crystal & case & functional & remark & result \\
\hline
Ni substituting for Al at the coincidence interface of NiAl(110) with Ru(0001) & most stable site, one antisite atom per 0.93 nm², matched at 8:15 surface cells, rotated by 30°, Ru strained by -0.2% and -2.2% & r2SCAN & an idealized interface, with no sites tried inside the Ru & shortest Ni-Ni bond length at the antisite atom 2.50 Å; shortest Ni-Al bond length at the antisite atom 2.56 Å; QTAIM charge of the Ni antisite atom -0.37 e; volume of the Voronoi polyhedron around the Ni antisite atom 11.8 Å3 \\
Ni substituting for Al at the coincidence interface of NiAl(110) with bcc Ta(110) & most stable site, one antisite atom per 0.70 nm², matched at 2:3 surface cells, rotated by 0°, Ta strained by 0.1% and 0.1% & r2SCAN & an idealized interface, with no sites tried inside the Ta & shortest Ni-Ni bond length at the antisite atom 2.46 Å; shortest Ni-Ta bond length at the antisite atom 2.55 Å; shortest Ni-Al bond length at the antisite atom 2.80 Å; QTAIM charge of the Ni antisite atom -0.42 e; Hirshfeld local moment of the Ni antisite 0.00 Bohr magnetons; volume of the Voronoi polyhedron around the Ni antisite atom 13.0 Å3 \\